Calculated properties

compound, system, theory, remark, length of the shortest aluminum–aluminum bond [angstrom], longest Al–Al bond [angstrom], d(Al–Cl_ads) [angstrom]
pristine aluminum (111) substrate, "surface Al atom (bonded to 6 Al, and to Cl of the adsorbate; 0.3 Å above the adsorbate-free surface's top heavy atom) beside the adsorbed product of the step TiCl4 → TiCl3* + Cl*, adsorption density 0.91 nm⁻²", r²SCAN+rVV10, the product may have lower forms, 2.81, 2.87, 2.19